Relaxed structures from a DFT study of the reaction O-H* + ZrI4 → O-ZrI3* + HI (first ligand exchange) on hydroxylated monoclinic HfO2(-111), with 2.3 terminal OH and 2.3 bridging OH per nm²

They can include metastable forms, forms that only their symmetry keeps from distorting, and reference structures, such as a clean host or a free molecule. Many lattices were held, and may come from another functional. Learned potentials proposed many of the starting structures, and made any amorphous part.

A slab (12 H, 36 Hf, 4 I, 78 O and 1 Zr atoms), relaxed in r2SCAN+rVV10 with the first 45 atoms held:
131
Lattice="11.8704 0 0 -4.9449 11.0328 0 0 0 27.5" pbc="T T F"
H 5.751 0.775 6.004
H 0.148 4.439 6
H 6.411 8.122 6.001
O 6.536 0.742 6.556
O 0.933 4.409 6.553
O 7.196 8.091 6.554
H 7.313 2.317 6.789
H 1.708 5.995 6.787
H -3.897 9.674 6.787
O 7.827 3.063 7.194
O 2.221 6.74 7.193
O -3.384 10.418 7.194
O 10.59 0.437 7.717
O 4.985 4.115 7.717
O -0.62 7.793 7.717
O 4.18 0.523 7.891
O -1.425 4.201 7.891
O 4.84 7.878 7.891
O 1.743 1.992 8.309
Hf 9.5 2.307 8.263
O 8.008 5.67 8.308
Hf 3.895 5.984 8.263
O 2.403 9.348 8.307
Hf -1.71 9.662 8.263
Hf 6.26 0.164 8.485
O 8.253 0.694 8.528
Hf 3.756 2.563 8.468
Hf 0.655 3.841 8.484
O 2.648 4.372 8.528
Hf -1.849 6.241 8.467
Hf 6.92 7.519 8.484
O -2.957 8.05 8.527
Hf 4.416 9.918 8.467
Hf 0.508 0.409 8.787
Hf 6.774 4.087 8.787
Hf 1.168 7.764 8.787
O 5.817 2.115 9.188
O 0.213 5.793 9.187
O 6.478 9.47 9.187
O -0.555 2.245 9.378
O 5.71 5.923 9.378
O 0.105 9.6 9.378
O 8.502 3.201 9.728
O 2.897 6.879 9.728
O -2.708 10.556 9.728
O 3.702 2.775 10.446
O -1.899 6.43 10.426
O 4.352 10.11 10.434
O 6.607 0.154 10.79
O 1.012 3.828 10.794
O 7.265 7.514 10.779
O 0.203 0.299 10.939
O 6.47 3.975 10.943
O 0.864 7.646 10.933
Hf 5.488 1.994 11.315
Hf -0.098 5.645 11.29
Hf 6.139 9.334 11.281
Hf 0.389 9.631 11.531
O 4.223 0.419 11.61
Hf -0.274 2.288 11.564
O -1.385 4.092 11.626
Hf 5.989 5.958 11.566
O 4.884 7.762 11.628
O -1.599 9.045 11.646
O 9.617 1.677 11.67
Hf 8.511 3.479 11.748
O 4.023 5.356 11.677
Hf -2.699 10.87 11.737
Hf 2.906 7.161 11.759
Hf -2.842 7.474 11.936
Hf 8.348 0.119 11.985
Hf 2.77 3.788 12.015
O 1.755 1.805 12.348
O 8.052 5.478 12.308
O 2.416 9.136 12.344
O 7.234 1.958 12.52
O 1.642 5.619 12.514
O -3.987 9.31 12.512
O -1.044 6.705 12.808
O 5.205 10.343 12.833
O 4.569 3.013 12.895
O -0.314 2.536 13.592
O 5.999 6.188 13.607
O 0.345 9.866 13.558
O 3.205 7.188 13.95
O -2.421 10.862 13.865
O 8.726 3.541 13.953
O -3.19 7.349 14.025
O 3.039 11.006 14.046
O 2.412 3.628 14.107
Hf 7.771 5.397 14.425
Hf 1.411 1.68 14.493
Hf 2.109 9.038 14.495
O -0.013 5.061 14.723
Hf -3.616 9.296 14.673
O 5.606 1.409 14.761
Hf 1.985 5.577 14.83
Hf -1.081 6.914 14.761
O 6.282 8.712 14.833
Hf 5.142 10.565 14.788
Hf 7.619 1.885 14.86
Hf 4.438 3.157 14.907
O 0.252 0.052 15.006
O 0.909 7.431 15
Hf -0.607 10.821 15.024
Hf -1.296 3.501 15.116
Hf 4.954 7.175 15.118
O 9.68 1.505 15.257
O 4.115 5.176 15.314
O 6.589 3.805 15.428
O -1.628 8.941 15.404
O 3.213 1.582 15.513
O -2.322 5.44 15.455
O 3.905 9.068 15.491
O 0.41 2.697 16.08
O 6.787 6.319 16.097
O 1.02 10.02 16.062
H 0.93 3.433 16.516
H 1.586 10.757 16.485
O 7.355 1.007 16.67
O 1.692 4.931 16.711
O -3.877 8.69 16.822
H 7.439 7.879 16.873
H -3.082 8.521 17.344
H 8.019 1.073 17.363
Zr 6.473 4.907 17.417
H 2.401 4.977 17.364
I 9.133 3.507 17.866
I 4.273 7.008 17.998
I 4.601 2.941 18.173
I 7.467 6.16 19.742

A slab (12 H, 36 Hf, 4 I, 78 O and 1 Zr atoms), relaxed in r2SCAN+rVV10 with the first 45 atoms held:
131
Lattice="11.8704 0 0 -4.9449 11.0328 0 0 0 27.5" pbc="T T F"
H 5.751 0.775 6.004
H 0.148 4.439 6
H 6.411 8.122 6.001
O 6.536 0.742 6.556
O 0.933 4.409 6.553
O 7.196 8.091 6.554
H 7.313 2.317 6.789
H 1.708 5.995 6.787
H -3.897 9.674 6.787
O 7.827 3.063 7.194
O 2.221 6.74 7.193
O -3.384 10.418 7.194
O 10.59 0.437 7.717
O 4.985 4.115 7.717
O -0.62 7.793 7.717
O 4.18 0.523 7.891
O -1.425 4.201 7.891
O 4.84 7.878 7.891
O 1.743 1.992 8.309
Hf 9.5 2.307 8.263
O 8.008 5.67 8.308
Hf 3.895 5.984 8.263
O 2.403 9.348 8.307
Hf -1.71 9.662 8.263
Hf 6.26 0.164 8.485
O 8.253 0.694 8.528
Hf 3.756 2.563 8.468
Hf 0.655 3.841 8.484
O 2.648 4.372 8.528
Hf -1.849 6.241 8.467
Hf 6.92 7.519 8.484
O -2.957 8.05 8.527
Hf 4.416 9.918 8.467
Hf 0.508 0.409 8.787
Hf 6.774 4.087 8.787
Hf 1.168 7.764 8.787
O 5.817 2.115 9.188
O 0.213 5.793 9.187
O 6.478 9.47 9.187
O -0.555 2.245 9.378
O 5.71 5.923 9.378
O 0.105 9.6 9.378
O 8.502 3.201 9.728
O 2.897 6.879 9.728
O -2.708 10.556 9.728
O 3.703 2.776 10.447
O -1.897 6.436 10.426
O 4.353 10.113 10.433
O 6.607 0.156 10.79
O 1.014 3.828 10.795
O 7.267 7.518 10.778
O 0.204 0.299 10.94
O 6.469 3.974 10.943
O 0.863 7.646 10.934
Hf 5.488 1.995 11.316
Hf -0.099 5.646 11.29
Hf 6.14 9.335 11.281
Hf 0.389 9.633 11.532
O 4.221 0.42 11.608
Hf -0.272 2.288 11.565
O -1.384 4.091 11.618
Hf 5.987 5.96 11.56
O 4.882 7.764 11.618
O 9.62 1.675 11.675
Hf 8.513 3.478 11.747
O 4.022 5.357 11.677
O -1.598 9.046 11.652
Hf -2.699 10.87 11.739
Hf 2.906 7.163 11.76
Hf -2.841 7.475 11.938
Hf 8.348 0.117 11.985
Hf 2.771 3.789 12.016
O 1.758 1.804 12.348
O 8.053 5.479 12.297
O 2.414 9.139 12.342
O 7.234 1.956 12.522
O 1.641 5.619 12.516
O -3.988 9.311 12.519
O -1.049 6.698 12.813
O 5.202 10.331 12.836
O 4.571 3.017 12.9
O -0.307 2.55 13.591
O 6.002 6.204 13.596
O 0.346 9.873 13.559
O 8.736 3.54 13.942
O 3.207 7.195 13.946
O -2.415 10.866 13.872
O -3.188 7.351 14.029
O 3.041 11.004 14.046
O 2.413 3.628 14.109
Hf 7.775 5.398 14.408
Hf 1.419 1.685 14.493
Hf 2.11 9.039 14.495
O -0.014 5.063 14.735
Hf -3.614 9.3 14.682
O 5.605 1.413 14.764
Hf 1.988 5.583 14.822
Hf -1.086 6.908 14.769
Hf 5.139 10.567 14.789
Hf 7.619 1.888 14.853
Hf 4.442 3.166 14.914
O 6.291 8.725 14.88
O 0.246 0.064 14.979
O 0.905 7.434 14.992
Hf -0.603 10.825 15.029
Hf -1.293 3.499 15.118
Hf 4.963 7.171 15.121
O 9.681 1.51 15.258
O 4.107 5.187 15.298
O 6.613 3.804 15.425
O -1.631 8.935 15.41
O 3.219 1.591 15.524
O -2.331 5.427 15.466
O 3.904 9.064 15.496
O 0.415 2.699 16.083
O 6.785 6.305 16.058
O 1.021 10.018 16.065
H 0.934 3.433 16.519
H 1.589 10.755 16.486
O 7.359 1.006 16.662
O 1.709 4.952 16.712
O -3.814 8.918 16.885
H 7.318 8.385 17.226
H 8.024 1.084 17.353
Zr 6.593 4.945 17.416
H 2.427 4.992 17.355
H -3.027 8.628 17.366
I 9.168 3.458 17.91
I 4.363 7.019 18.029
I 4.678 3.012 18.186
I 7.761 6.445 19.542

A slab (12 H, 36 Hf, 4 I, 78 O and 1 Zr atoms), relaxed in r2SCAN+rVV10 with the first 45 atoms held:
131
Lattice="11.8704 0 0 -4.9449 11.0328 0 0 0 27.5" pbc="T T F"
H 5.751 0.775 6.004
H 0.148 4.439 6
H 6.411 8.122 6.001
O 6.536 0.742 6.556
O 0.933 4.409 6.553
O 7.196 8.091 6.554
H 7.313 2.317 6.789
H 1.708 5.995 6.787
H -3.897 9.674 6.787
O 7.827 3.063 7.194
O 2.221 6.74 7.193
O -3.384 10.418 7.194
O 10.59 0.437 7.717
O 4.985 4.115 7.717
O -0.62 7.793 7.717
O 4.18 0.523 7.891
O -1.425 4.201 7.891
O 4.84 7.878 7.891
O 1.743 1.992 8.309
Hf 9.5 2.307 8.263
O 8.008 5.67 8.308
Hf 3.895 5.984 8.263
O 2.403 9.348 8.307
Hf -1.71 9.662 8.263
Hf 6.26 0.164 8.485
O 8.253 0.694 8.528
Hf 3.756 2.563 8.468
Hf 0.655 3.841 8.484
O 2.648 4.372 8.528
Hf -1.849 6.241 8.467
Hf 6.92 7.519 8.484
O -2.957 8.05 8.527
Hf 4.416 9.918 8.467
Hf 0.508 0.409 8.787
Hf 6.774 4.087 8.787
Hf 1.168 7.764 8.787
O 5.817 2.115 9.188
O 0.213 5.793 9.187
O 6.478 9.47 9.187
O -0.555 2.245 9.378
O 5.71 5.923 9.378
O 0.105 9.6 9.378
O 8.502 3.201 9.728
O 2.897 6.879 9.728
O -2.708 10.556 9.728
O 3.703 2.775 10.447
O -1.897 6.436 10.426
O 4.353 10.112 10.433
O 6.607 0.155 10.791
O 1.014 3.828 10.795
O 7.266 7.517 10.779
O 0.204 0.299 10.94
O 6.469 3.974 10.943
O 0.863 7.645 10.934
Hf 5.488 1.995 11.316
Hf -0.099 5.645 11.29
Hf 6.14 9.334 11.281
Hf 0.389 9.632 11.532
O 4.222 0.42 11.612
Hf -0.272 2.288 11.565
O -1.384 4.091 11.618
Hf 5.987 5.959 11.56
O 4.883 7.763 11.621
O 9.62 1.675 11.673
Hf 8.513 3.478 11.746
O 4.022 5.357 11.676
O -1.599 9.046 11.651
Hf -2.699 10.869 11.739
Hf 2.906 7.162 11.76
Hf -2.841 7.475 11.938
Hf 8.348 0.117 11.985
Hf 2.771 3.789 12.016
O 1.757 1.804 12.349
O 8.052 5.479 12.297
O 2.414 9.137 12.343
O 7.235 1.956 12.521
O 1.641 5.619 12.516
O -3.989 9.31 12.518
O -1.047 6.7 12.813
O 5.202 10.331 12.837
O 4.573 3.017 12.899
O -0.308 2.548 13.591
O 6.002 6.201 13.596
O 0.345 9.868 13.56
O 8.734 3.541 13.944
O 3.207 7.192 13.948
O -2.417 10.864 13.872
O -3.189 7.35 14.029
O 3.041 11.003 14.046
O 2.414 3.628 14.108
Hf 7.774 5.398 14.41
Hf 1.417 1.684 14.493
Hf 2.11 9.036 14.496
O -0.014 5.063 14.734
Hf -3.615 9.299 14.682
O 5.605 1.41 14.761
Hf 1.988 5.581 14.824
Hf -1.085 6.909 14.769
Hf 5.139 10.566 14.79
Hf 7.619 1.887 14.853
Hf 4.442 3.164 14.912
O 6.289 8.722 14.877
O 0.247 0.062 14.985
O 0.906 7.432 14.999
Hf -0.604 10.823 15.028
Hf -1.293 3.499 15.118
Hf 4.962 7.17 15.122
O 9.681 1.509 15.257
O 4.109 5.183 15.304
O 6.609 3.801 15.425
O -1.631 8.935 15.412
O 3.218 1.589 15.522
O -2.33 5.429 15.464
O 3.904 9.063 15.496
O 0.413 2.697 16.082
O 6.781 6.303 16.06
O 1.022 10.018 16.064
H 0.934 3.432 16.517
H 1.589 10.755 16.485
O 7.358 1.005 16.662
O 1.708 4.942 16.71
O -3.815 8.895 16.882
H 7.338 8.33 17.217
H 8.02 1.083 17.355
Zr 6.572 4.937 17.412
H 2.426 4.979 17.354
H -3.016 8.629 17.357
I 9.159 3.462 17.903
I 4.347 7.012 18.027
I 4.665 2.998 18.185
I 7.733 6.428 19.546

A slab (12 H, 36 Hf, 4 I, 78 O and 1 Zr atoms), relaxed in r2SCAN+rVV10 with the first 45 atoms held:
131
Lattice="11.8704 0 0 -4.9449 11.0328 0 0 0 27.5" pbc="T T F"
H 5.751 0.775 6.004
H 0.148 4.439 6
H 6.411 8.122 6.001
O 6.536 0.742 6.556
O 0.933 4.409 6.553
O 7.196 8.091 6.554
H 7.313 2.317 6.789
H 1.708 5.995 6.787
H -3.897 9.674 6.787
O 7.827 3.063 7.194
O 2.221 6.74 7.193
O -3.384 10.418 7.194
O 10.59 0.437 7.717
O 4.985 4.115 7.717
O -0.62 7.793 7.717
O 4.18 0.523 7.891
O -1.425 4.201 7.891
O 4.84 7.878 7.891
O 1.743 1.992 8.309
Hf 9.5 2.307 8.263
O 8.008 5.67 8.308
Hf 3.895 5.984 8.263
O 2.403 9.348 8.307
Hf -1.71 9.662 8.263
Hf 6.26 0.164 8.485
O 8.253 0.694 8.528
Hf 3.756 2.563 8.468
Hf 0.655 3.841 8.484
O 2.648 4.372 8.528
Hf -1.849 6.241 8.467
Hf 6.92 7.519 8.484
O -2.957 8.05 8.527
Hf 4.416 9.918 8.467
Hf 0.508 0.409 8.787
Hf 6.774 4.087 8.787
Hf 1.168 7.764 8.787
O 5.817 2.115 9.188
O 0.213 5.793 9.187
O 6.478 9.47 9.187
O -0.555 2.245 9.378
O 5.71 5.923 9.378
O 0.105 9.6 9.378
O 8.502 3.201 9.728
O 2.897 6.879 9.728
O -2.708 10.556 9.728
O 3.698 2.778 10.437
O -1.901 6.45 10.435
O 4.363 10.112 10.437
O 6.614 0.137 10.78
O 1.002 3.837 10.789
O 7.278 7.515 10.793
O 0.209 0.296 10.944
O 6.472 3.978 10.941
O 0.869 7.652 10.941
Hf 5.489 1.984 11.298
Hf -0.126 5.669 11.327
Hf 6.152 9.328 11.288
Hf -0.272 2.293 11.531
Hf 0.392 9.627 11.532
O 4.219 0.42 11.591
O -1.395 4.088 11.624
Hf 6.001 5.967 11.558
O 4.886 7.768 11.629
O 9.619 1.674 11.667
Hf 8.5 3.476 11.748
O 4.028 5.359 11.664
O -1.59 9.05 11.673
Hf -2.695 10.869 11.736
Hf 2.911 7.154 11.759
Hf 8.356 0.114 11.979
Hf 2.762 3.804 11.99
Hf -2.807 7.455 11.998
O 1.754 1.826 12.34
O 8.044 5.475 12.326
O 2.446 9.127 12.365
O 7.223 1.936 12.492
O 1.643 5.622 12.506
O -3.976 9.292 12.534
O 5.221 10.353 12.85
O 4.561 3.014 12.862
O -1.068 6.672 12.875
O 0.398 9.929 13.541
O -0.313 2.543 13.565
O 5.98 6.21 13.595
O -2.443 10.905 13.846
O 8.69 3.493 13.928
O 3.241 7.128 13.982
O 8.029 0.003 14.062
O 2.453 3.677 14.108
O -3.197 7.318 14.109
Hf 7.766 5.393 14.439
Hf 1.414 1.685 14.477
Hf 2.113 9.035 14.495
O 5.595 1.413 14.728
O -0.002 5.068 14.738
Hf -3.603 9.316 14.678
Hf 7.601 1.882 14.844
Hf 1.94 5.6 14.839
O 6.281 8.763 14.845
Hf 5.144 10.597 14.806
Hf 4.418 3.113 14.853
O 0.906 7.451 14.907
O 0.251 0.084 15.011
Hf -1.283 3.479 15.05
Hf -1.12 6.897 14.966
Hf -0.61 10.815 15.006
Hf 5.004 7.221 15.106
O -1.604 8.998 15.261
O 9.67 1.572 15.384
O 6.515 3.779 15.351
O 3.205 1.574 15.48
O 4.283 5.142 15.539
O -2.349 5.272 15.464
O 3.911 9.078 15.492
O 1.051 10.054 16.046
O 0.397 2.718 16.073
O 6.762 6.33 16.051
H 0.923 3.446 16.509
H 1.574 10.771 16.512
O 7.324 1.179 16.709
O 1.76 4.948 16.701
H 7.502 7.878 16.835
O -3.762 8.649 16.784
Zr 5.926 4.847 17.103
H -2.922 8.349 17.227
H 7.963 1.299 17.419
H 2.435 4.944 17.389
I -0.91 7.12 17.891
I 4.274 2.837 18.21
I 4.479 7.146 18.186
I 8.154 4.195 18.609

A slab (12 H, 36 Hf, 4 I, 78 O and 1 Zr atoms), relaxed in r2SCAN+rVV10 with the first 45 atoms held:
131
Lattice="11.8704 0 0 -4.9449 11.0328 0 0 0 27.5" pbc="T T F"
H 5.751 0.775 6.004
H 0.148 4.439 6
H 6.411 8.122 6.001
O 6.536 0.742 6.556
O 0.933 4.409 6.553
O 7.196 8.091 6.554
H 7.313 2.317 6.789
H 1.708 5.995 6.787
H -3.897 9.674 6.787
O 7.827 3.063 7.194
O 2.221 6.74 7.193
O -3.384 10.418 7.194
O 10.59 0.437 7.717
O 4.985 4.115 7.717
O -0.62 7.793 7.717
O 4.18 0.523 7.891
O -1.425 4.201 7.891
O 4.84 7.878 7.891
O 1.743 1.992 8.309
Hf 9.5 2.307 8.263
O 8.008 5.67 8.308
Hf 3.895 5.984 8.263
O 2.403 9.348 8.307
Hf -1.71 9.662 8.263
Hf 6.26 0.164 8.485
O 8.253 0.694 8.528
Hf 3.756 2.563 8.468
Hf 0.655 3.841 8.484
O 2.648 4.372 8.528
Hf -1.849 6.241 8.467
Hf 6.92 7.519 8.484
O -2.957 8.05 8.527
Hf 4.416 9.918 8.467
Hf 0.508 0.409 8.787
Hf 6.774 4.087 8.787
Hf 1.168 7.764 8.787
O 5.817 2.115 9.188
O 0.213 5.793 9.187
O 6.478 9.47 9.187
O -0.555 2.245 9.378
O 5.71 5.923 9.378
O 0.105 9.6 9.378
O 8.502 3.201 9.728
O 2.897 6.879 9.728
O -2.708 10.556 9.728
O 3.698 2.773 10.435
O -1.901 6.439 10.431
O 4.365 10.117 10.44
O 6.617 0.133 10.792
O 1.001 3.839 10.786
O 7.277 7.521 10.797
O 0.211 0.298 10.943
O 6.467 3.973 10.937
O 0.866 7.654 10.946
Hf 5.497 1.984 11.294
Hf -0.12 5.666 11.326
Hf 6.139 9.331 11.277
Hf -0.273 2.293 11.532
O 4.226 0.42 11.581
O -1.397 4.085 11.621
Hf 5.999 5.967 11.557
O 4.883 7.769 11.615
Hf 0.386 9.627 11.575
O 9.622 1.663 11.676
O 4.03 5.362 11.664
O -1.603 9.051 11.676
Hf -2.675 10.893 11.725
Hf 8.5 3.467 11.751
Hf 2.909 7.156 11.762
Hf 8.354 0.109 11.991
Hf 2.763 3.81 11.983
Hf -2.8 7.436 11.979
O 1.754 1.838 12.334
O 8.033 5.459 12.314
O 2.445 9.13 12.364
O 7.221 1.932 12.499
O 1.641 5.626 12.499
O -3.974 9.309 12.521
O 4.569 3.015 12.853
O -1.076 6.661 12.871
O 5.233 10.319 12.874
O -0.315 2.548 13.565
O 5.983 6.247 13.593
O 0.36 9.891 13.587
O -2.414 10.937 13.842
O 8.69 3.482 13.933
O 3.249 7.116 13.99
O 8.035 0 14.067
O 2.459 3.7 14.091
O -3.235 7.301 14.071
Hf 7.76 5.385 14.436
Hf 1.421 1.706 14.474
Hf 2.103 9.027 14.489
Hf -3.609 9.33 14.545
O -0.008 5.061 14.738
O 5.577 1.39 14.759
Hf 4.429 3.125 14.836
Hf 1.932 5.605 14.841
Hf 5.154 10.601 14.83
Hf 7.59 1.867 14.859
O 0.892 7.441 14.906
O 0.271 0.091 14.988
Hf -1.141 6.898 14.961
O 6.352 8.781 15.023
Hf -1.287 3.478 15.052
Hf 5.024 7.222 15.135
Hf -0.652 10.824 15.128
O -1.709 8.945 15.223
O 6.51 3.757 15.344
O 9.672 1.562 15.394
O 3.196 1.638 15.478
O -2.354 5.276 15.461
O 3.934 9.066 15.47
O 4.3 5.14 15.558
O 6.771 6.29 16.04
O 1.117 10.025 16.034
O 0.395 2.719 16.075
H 0.921 3.446 16.513
H 1.621 10.729 16.528
O 7.33 1.177 16.73
O 1.759 4.947 16.702
Zr 5.951 4.858 17.101
O -1.354 10.591 17.217
H 7.97 1.331 17.432
H 2.427 4.965 17.396
H -1.169 9.684 17.586
H 3.794 0.238 17.882
I -0.924 7.22 17.894
I 4.478 7.127 18.196
I 4.261 2.875 18.299
I 8.199 4.145 18.573

A slab (12 H, 36 Hf, 4 I, 78 O and 1 Zr atoms), relaxed in r2SCAN+rVV10 with the first 45 atoms held:
131
Lattice="11.8704 0 0 -4.9449 11.0328 0 0 0 27.5" pbc="T T F"
H 5.751 0.775 6.004
H 0.148 4.439 6
H 6.411 8.122 6.001
O 6.536 0.742 6.556
O 0.933 4.409 6.553
O 7.196 8.091 6.554
H 7.313 2.317 6.789
H 1.708 5.995 6.787
H -3.897 9.674 6.787
O 7.827 3.063 7.194
O 2.221 6.74 7.193
O -3.384 10.418 7.194
O 10.59 0.437 7.717
O 4.985 4.115 7.717
O -0.62 7.793 7.717
O 4.18 0.523 7.891
O -1.425 4.201 7.891
O 4.84 7.878 7.891
O 1.743 1.992 8.309
Hf 9.5 2.307 8.263
O 8.008 5.67 8.308
Hf 3.895 5.984 8.263
O 2.403 9.348 8.307
Hf -1.71 9.662 8.263
Hf 6.26 0.164 8.485
O 8.253 0.694 8.528
Hf 3.756 2.563 8.468
Hf 0.655 3.841 8.484
O 2.648 4.372 8.528
Hf -1.849 6.241 8.467
Hf 6.92 7.519 8.484
O -2.957 8.05 8.527
Hf 4.416 9.918 8.467
Hf 0.508 0.409 8.787
Hf 6.774 4.087 8.787
Hf 1.168 7.764 8.787
O 5.817 2.115 9.188
O 0.213 5.793 9.187
O 6.478 9.47 9.187
O -0.555 2.245 9.378
O 5.71 5.923 9.378
O 0.105 9.6 9.378
O 8.502 3.201 9.728
O 2.897 6.879 9.728
O -2.708 10.556 9.728
O 3.705 2.785 10.434
O -1.903 6.453 10.431
O 4.367 10.122 10.44
O 6.62 0.134 10.792
O 1.006 3.84 10.776
O 7.281 7.523 10.797
O 0.203 0.296 10.945
O 6.472 3.977 10.94
O 0.869 7.657 10.948
Hf 5.495 1.975 11.292
Hf -0.111 5.658 11.289
Hf 6.156 9.335 11.292
Hf -0.276 2.294 11.523
O 4.219 0.417 11.559
O -1.398 4.087 11.597
Hf 5.999 5.969 11.559
O 4.887 7.769 11.604
Hf 0.381 9.637 11.585
O 9.621 1.667 11.693
O 4.035 5.364 11.676
O -1.596 9.04 11.675
Hf -2.691 10.868 11.731
Hf 8.498 3.475 11.752
Hf 2.912 7.167 11.765
Hf 8.351 0.107 11.99
Hf 2.769 3.812 11.975
Hf -2.835 7.468 11.993
O 1.757 1.835 12.317
O 8.035 5.468 12.325
O 2.435 9.132 12.383
O 7.218 1.938 12.507
O 1.644 5.63 12.497
O -3.974 9.311 12.556
O -1.078 6.634 12.832
O 4.572 3.004 12.85
O 5.203 10.295 12.869
O -0.301 2.585 13.547
O 5.994 6.265 13.601
O 0.381 9.953 13.596
O -2.376 10.924 13.813
O 8.693 3.5 13.943
O 3.278 7.134 13.981
O 8.032 0.008 14.076
O 2.472 3.701 14.085
O -3.229 7.312 14.092
Hf 1.438 1.707 14.432
Hf 7.774 5.41 14.448
Hf 2.088 9.057 14.507
O 0.05 5.03 14.744
Hf -3.515 9.375 14.722
O 0.236 0.138 14.85
O 5.568 1.376 14.803
Hf 4.442 3.108 14.832
Hf 2.004 5.604 14.83
Hf -1.079 6.833 14.813
Hf 5.162 10.612 14.814
Hf 7.576 1.87 14.859
O 0.94 7.421 14.906
Hf -1.278 3.467 15.041
Hf 5.052 7.262 15.132
O -1.495 8.799 15.073
O 6.385 8.817 15.08
Hf -0.721 10.786 15.17
O 9.675 1.575 15.395
O 6.507 3.771 15.352
O 3.19 1.657 15.474
O -2.32 5.287 15.484
O 3.93 9.079 15.476
O 4.267 5.152 15.561
O 0.406 2.692 16.078
O 6.765 6.299 16.051
O 1.031 10.015 16.11
O -2.578 10.341 16.437
H 0.926 3.416 16.506
H 1.557 10.737 16.556
O 7.346 1.171 16.733
O 1.731 5.065 16.751
H 1.944 0.051 16.886
Zr 5.917 4.86 17.093
H 8.032 1.276 17.399
H 2.476 5.003 17.363
I -0.407 6.934 18.001
I 4.486 7.15 18.213
I 4.28 2.837 18.251
H -1.629 7.943 18.363
I 8.165 4.23 18.63

A slab (12 H, 36 Hf, 4 I, 78 O and 1 Zr atoms), relaxed in r2SCAN+rVV10 with the first 45 atoms held:
131
Lattice="11.8704 0 0 -4.9449 11.0328 0 0 0 27.5" pbc="T T F"
H 5.751 0.775 6.004
H 0.148 4.439 6
H 6.411 8.122 6.001
O 6.536 0.742 6.556
O 0.933 4.409 6.553
O 7.196 8.091 6.554
H 7.313 2.317 6.789
H 1.708 5.995 6.787
H -3.897 9.674 6.787
O 7.827 3.063 7.194
O 2.221 6.74 7.193
O -3.384 10.418 7.194
O 10.59 0.437 7.717
O 4.985 4.115 7.717
O -0.62 7.793 7.717
O 4.18 0.523 7.891
O -1.425 4.201 7.891
O 4.84 7.878 7.891
O 1.743 1.992 8.309
Hf 9.5 2.307 8.263
O 8.008 5.67 8.308
Hf 3.895 5.984 8.263
O 2.403 9.348 8.307
Hf -1.71 9.662 8.263
Hf 6.26 0.164 8.485
O 8.253 0.694 8.528
Hf 3.756 2.563 8.468
Hf 0.655 3.841 8.484
O 2.648 4.372 8.528
Hf -1.849 6.241 8.467
Hf 6.92 7.519 8.484
O -2.957 8.05 8.527
Hf 4.416 9.918 8.467
Hf 0.508 0.409 8.787
Hf 6.774 4.087 8.787
Hf 1.168 7.764 8.787
O 5.817 2.115 9.188
O 0.213 5.793 9.187
O 6.478 9.47 9.187
O -0.555 2.245 9.378
O 5.71 5.923 9.378
O 0.105 9.6 9.378
O 8.502 3.201 9.728
O 2.897 6.879 9.728
O -2.708 10.556 9.728
O 3.705 2.784 10.432
O -1.904 6.456 10.432
O 4.366 10.117 10.44
O 6.621 0.13 10.791
O 1.004 3.844 10.775
O 7.281 7.522 10.8
O 0.202 0.295 10.945
O 6.472 3.977 10.94
O 0.869 7.657 10.948
Hf 5.495 1.974 11.291
Hf -0.115 5.66 11.293
Hf 6.157 9.334 11.292
Hf -0.277 2.295 11.521
O 4.22 0.417 11.557
O -1.4 4.087 11.596
Hf 6 5.969 11.561
O 4.888 7.768 11.613
Hf 0.382 9.636 11.584
O 9.619 1.664 11.69
O 4.035 5.365 11.675
O -1.595 9.042 11.676
Hf -2.691 10.873 11.729
Hf 8.497 3.473 11.752
Hf 2.911 7.164 11.766
Hf 8.351 0.103 11.991
Hf 2.767 3.814 11.973
Hf -2.831 7.469 12
O 1.755 1.842 12.311
O 8.033 5.468 12.328
O 2.439 9.123 12.389
O 7.217 1.934 12.506
O 1.64 5.633 12.498
O -3.971 9.311 12.557
O 4.573 3.005 12.846
O -1.08 6.635 12.84
O 5.204 10.295 12.868
O -0.303 2.583 13.543
O 5.987 6.258 13.608
O 0.396 9.96 13.592
O -2.382 10.945 13.806
O 8.692 3.494 13.937
O 3.264 7.124 13.999
O 8.031 0.002 14.076
O 2.48 3.708 14.08
O -3.235 7.305 14.103
Hf 1.436 1.712 14.432
Hf 7.773 5.404 14.448
Hf 2.082 9.051 14.514
O 0.035 5.033 14.735
Hf -3.514 9.382 14.716
O 0.234 0.139 14.847
O 5.567 1.376 14.795
Hf 4.444 3.105 14.826
Hf 1.976 5.599 14.846
Hf -1.096 6.839 14.832
Hf 5.161 10.611 14.813
Hf 7.576 1.866 14.851
Hf -1.281 3.46 15.039
O 0.925 7.424 14.965
O -1.492 8.821 14.997
Hf 5.052 7.268 15.132
O 6.383 8.816 15.076
Hf -0.726 10.792 15.159
O 9.672 1.571 15.394
O 6.513 3.767 15.352
O 3.19 1.666 15.477
O -2.328 5.271 15.492
O 3.928 9.078 15.476
O 4.298 5.145 15.588
O 0.4 2.691 16.071
O 6.775 6.3 16.06
O 1.016 10.014 16.117
O -2.56 10.337 16.416
H 0.929 3.418 16.497
H 1.543 10.74 16.556
O 7.346 1.165 16.727
O 1.763 4.951 16.72
H 1.968 0.029 16.899
Zr 5.881 4.872 17.07
H 8.046 1.246 17.381
H 2.466 4.919 17.379
I -0.948 7.169 17.992
I 4.481 7.151 18.223
I 4.36 2.785 18.264
H -2.09 5.983 18.28
I 8.193 4.217 18.642
